Simulation summary

According to B3LYP, LaPO4 (P21/c) has a calculated bandgap energy of 7.5 eV. Experiment gives it a band gap of 8.7 eV.